{"compound": "Mg30NiAlO32", "space_group": "P4/mmm", "method": "r2SCAN+U", "absolute difference between majority- and minority-spin VBM energies [eV]": 1.00, "opposite-spin CBM relative to the overall CBM [eV]": 0.03}
{"compound": "Sr2FeMoO6", "space_group": "P2_1/c", "method": "r2SCAN+U", "nearest-neighbour bond length d(Mo–O) [Å]": 1.91, "nearest-neighbour bond length d(Fe–O) [Å]": 1.99, "nearest-neighbour bond length d(Sr–O) [Å]": 2.55}